Calculated properties

Compound & Case & Theory & d(P-Al) of the new bond, product [Å] & d(H-As) of the new bond, product [Å] \\
\hline
clean AlAs (110) facet & reaction PH3(g) → PH2* + H* (dissociative adsorption; PH2 goes to the Al atom and H to the As atom) at two bonded surface atoms (bare Al and bare As), A = 1.36 nm² per surface cell & r2SCAN+rVV10 & 2.34 & 1.51 \\